{"compound": "As1 Ga1", "space_group": "F-43m", "system": "(111)[11-2] shear at a constant hydrostatic pressure of 4 GPa, other stress components relaxed, stress and strain relative to the hydrostatic state", "method": "RPBE", "τ_true at shear strain γ = 1.4% [GPa]": 0.47, "τ_true at shear strain γ = 3.5% [GPa]": 1.13, "τ_true at shear strain γ = 7% [GPa]": 2.12, "τ_true at shear strain γ = 10.5% [GPa]": 2.96, "τ_true at shear strain γ = 14% [GPa]": 3.65, "τ_true at shear strain γ = 17.5% [GPa]": 4.20}